Compound; System; Functional; Remark; Energy difference per unit area (final minus initial) [meV/Å²]
single-layer ZrS2 stacked on polar single-layer Al2Se3 with the α-In2Se3 structure; (1×1) on (1×1), polar sheet strained to be commensurate, on flipping its out-of-plane polarisation from away to towards ZrS2; rev-vdW-DF2; "not checked against measurements; rough, as the gap is nearly or fully closed; sensitive to the choice of valence shells"; -1.35
single ZrS2 sheet placed on a single polar sheet of CuBiP2S6; √3 × √3 R30° on 1 × 1, polar layer strained to fit, switching from the away-from-ZrS2 to the toward-ZrS2 dipole state; HSE06-D3(BJ) on r²SCAN+rVV10 geometries; "not checked against measurements; probably too large, from the D3 term"; -3.14